Simulation summary

Compound & Symmetry & System & Method & Remark & Result \\
\hline
Ru2CoNi2Si10 & R3m, #160 & external pressure of 4 GPa & SCAN & - & DOS near EF (about ±0.4 eV) 0.306 states/eV per atom \\
ordered Ge0.25Si0.75O2 & Cmmm, #65 & (001) in-plane biaxial strain of +1.6% & GGA-PBEsol & - & theoretical band gap Eg 3.7 eV \\
NbVC2 & R-3m, #166 & - & GGA-PBEsol & doubtful: it includes the strain energy of another functional's geometry & E_form -0.5 eV per atom \\
Ga2SiTe & P3m1, #156 & (0001) in-plane biaxial strain of -1% & PET-OMat-S+D3(BJ) (machine-learned potential) & without LO-TO splitting & highest-frequency Γ mode without LO–TO splitting 382 cm⁻¹ \\